Computed values

formula, symmetry, method, shear modulus [GPa], Young's modulus of elasticity [GPa], negative ratio of transverse to axial strain, density [g/cm^3], bulk modulus [GPa], universal elastic anisotropy index
La3AgO6 (lanthanum silver oxide), "P2/m, no. 10", r2SCAN, 43.0, 115, 0.34, 6.65, 113, 3.0
Na3MoO3F3, "R3, no. 146", r2SCAN, 26.5, 67.7, 0.28, 3.42, 50.6, 0.25
rosiaite-type CaSb2O6, -, r2SCAN, 57.4, 147, 0.28, 5.24, 96.8, 0.89
Ta6CrRh intermetallic, "I4/mmm, no. 139", r2SCAN, 84.3, 225, 0.33, 15.5, 223, 0.03
NbMn2P12 (niobium manganese phosphide), "C2/c, no. 15", r2SCAN, 117, 275, 0.17, 4.25, 139, 0.11
Na3LaBi2S6 (sodium lanthanum bismuth sulfide), "C2/m, no. 12", r2SCAN, 26.2, 65.4, 0.25, 4.63, 42.1, 0.35
Ca6Co3FeO12 (calcium cobalt iron oxide), "C2, no. 5", r2SCAN+U, 77.6, 197, 0.27, 4.48, 144, 0.32
Nb6RhGa intermetallic, "Pm-3, no. 200", r2SCAN, 83.4, 219, 0.31, 8.86, 192, 0.28
NaZnAs, P4/nmm, r2SCAN, 25.5, 64.0, 0.26, 4.48, 43.2, 0.72
HfTiIr2, P4/mmm, r2SCAN, 81.8, 219, 0.34, 15.7, 231, 0.19
Pd3Te2Se6, "R-3, no. 148", r2SCAN, 17.3, 47.3, 0.37, 6.75, 58.2, 0.29
TiMoN (titanium molybdenum nitride), "P4/nmm, no. 129", r2SCAN, 136, 347, 0.28, 7.41, 258, 0.20
Ta3Nb5 intermetallic, "P4/mmm, no. 123", r2SCAN, 41.2, 115, 0.40, 11.6, 184, 0.35
La3AgIn12 intermetallic, "P4/mmm, no. 123", r2SCAN, 23.1, 60.5, 0.31, 7.56, 53.4, 0.43
(H3O)2KAlF6, "Pa-3, no. 205", r2SCAN, 16.6, 43.1, 0.30, 2.28, 35.2, 0.01
SrFe2PN, "Cmcm, no. 63", r2SCAN, 81.1, 195, 0.20, 5.60, 107, 0.31
ScTa2B6, P6/mmm, r2SCAN, 243, 565, 0.16, 9.41, 277, 0.18
HgCd7Te8, F-43m, r2SCAN+rVV10, 13.5, 36.7, 0.36, 6.02, 42.7, 1.0
BaCuGe2, Cmcm, r2SCAN, 35.2, 88.3, 0.25, 6.33, 59.3, 0.52
NdPdZn intermetallic, "P-62m, no. 189", r2SCAN, 27.9, 75.6, 0.36, 8.39, 87.1, 0.23
GdBi3O4Cl4, "Pmm2, no. 25", r2SCAN+rVV10, 35.6, 89.3, 0.25, 7.48, 49.3, 1.6
TmCo4B4 (thulium cobalt boride), "P42/nmc, no. 137", r2SCAN, 118, 305, 0.29, 8.76, 241, 0.74
Y5Ru4Pd intermetallic, "P4/mmm, no. 123", r2SCAN, 47.6, 125, 0.32, 7.99, 114, 0.39
Sr2RhIr3, R-3m, r2SCAN, 57.1, 152, 0.33, 12.4, 148, 0.10
NiP (nickel phosphide), "Cmc21, no. 36", r2SCAN, 78.9, 205, 0.30, 6.08, 173, 0.20
HfCo5 intermetallic, "F-43m, no. 216", r2SCAN, 69.0, 184, 0.33, 10.5, 180, 0.95
SrCaZnAs2, Cmc21, r2SCAN+rVV10, 33.5, 82.4, 0.23, 4.61, 48.5, 0.72
EuBi2S4 (europium bismuth sulfide), "Pnma, no. 62", r2SCAN, 28.3, 73.0, 0.29, 6.69, 57.6, 0.12
Zn3Mn2Ta4O16 (zinc manganese tantalum oxide), "P1, no. 1", r2SCAN+U, 44.4, 119, 0.34, 7.41, 118, 2.2
Ti3RuPd4 intermetallic, "P4/mmm, no. 123", r2SCAN, 62.4, 169, 0.35, 9.26, 189, 0.92
Pr2Ni2Sn intermetallic, "Immm, no. 71", r2SCAN, 25.6, 69.5, 0.36, 7.90, 80.8, 0.73
La3InO3 (lanthanum indium oxide), "C2/m, no. 12", r2SCAN, 35.3, 91.8, 0.30, 6.05, 76.3, 0.12